Simulation summary

Q: What does ωB97M-V/SMD//B3LYP-D4 with no outer waters give for aqueous [La(C6H4O2)(H2O)7]⁺ (capped square antiprismatic, singlet, ligand bound by 2 phenolic O; ligand, in any protonation state: catecholate)?
A: The HOMO energy is -7.229 eV, the E(LUMO) (may correspond to a diffuse state) is 0.361 eV, the ΔG_solv (implicit solvent) is -443.8 kJ mol⁻¹ and the μ about the COM is 19.81 D.

Task: estimate the ωB97M-V/SMD//B3LYP-D4 with no outer waters result for the aqueous species Fe(C3H4N2)(H2O)5³⁺ (octahedral, sextet, ligand bound by 1 ring N, protonated at ring N; ligand, in any protonation state: pyrazole).
Answer: HOMO energy -10.314 eV, E(LUMO) (may correspond to a diffuse state) -2.690 eV, ΔG_solv (implicit solvent) -1791.5 kJ mol⁻¹ and μ about the COM 12.95 D

Q: What does ωB97M-V/SMD//B3LYP-D4 with no outer waters give for aqueous [Mn(H2O)6]²⁺ (octahedral, sextet)?
A: The HOMO energy is -10.016 eV, the E(LUMO) (may correspond to a diffuse state) is 0.285 eV, the ΔG_solv (implicit solvent) is -900.8 kJ mol⁻¹ and the μ about the COM is 3.40 D.

Q: What does ωB97M-V/SMD//B3LYP-D4 with no outer waters give for the aqueous [Fe(C2H3N3)(OH)(H2O)4]²⁺ ion (octahedral, sextet, ligand bound by 1 ring N, protonated at ring N; ligand, in any protonation state: 1,2,3-triazole)?
A: The HOMO energy is -10.542 eV, the E(LUMO) (may correspond to a diffuse state) is -1.545 eV, the ΔG_solv (implicit solvent) is -840.3 kJ mol⁻¹ and the μ about the COM is 7.29 D.

Task: estimate the ωB97M-V/SMD//B3LYP-D4 with no outer waters result for the aqueous species Ga(CH5N)(H2O)5³⁺ (octahedral, singlet, ligand bound by 1 amine N; ligand, in any protonation state: methylamine).
Answer: HOMO energy -12.185 eV, E(LUMO) (may correspond to a diffuse state) 0.106 eV, ΔG_solv (implicit solvent) -1935.0 kJ mol⁻¹ and μ about the COM 7.49 D

Task: estimate the ωB97M-V/SMD//B3LYP-D4 with no outer waters result for the monocation [Fe(C5H7O2)(H2O)4]⁺ in water solution (octahedral, quintet, ligand bound by 2 carbonyl O; ligand, in any protonation state: acetylacetonate).
Answer: HOMO energy -8.371 eV, E(LUMO) (may correspond to a diffuse state) 0.506 eV, ΔG_solv (implicit solvent) -283.9 kJ mol⁻¹ and μ about the COM 6.39 D

Task: estimate the ωB97M-V/SMD//B3LYP-D4 with no outer waters result for the aqueous [Ag(CN)2]⁻ ion (linear, singlet, ligand bound by 2 C; ligand, in any protonation state: cyanide).
Answer: HOMO energy -9.870 eV, E(LUMO) (may correspond to a diffuse state) 1.180 eV, ΔG_solv (implicit solvent) -181.4 kJ mol⁻¹ and μ about the COM 0.01 D

Task: estimate the ωB97M-V/SMD//B3LYP-D4 with no outer waters result for the [WOF5(OH)]²⁻ anion in water (spin singlet, pentagonal-bipyramidal coordination).
Answer: HOMO energy -10.548 eV, E(LUMO) (may correspond to a diffuse state) 0.879 eV, ΔG_solv (implicit solvent) -846.1 kJ mol⁻¹ and μ about the COM 2.66 D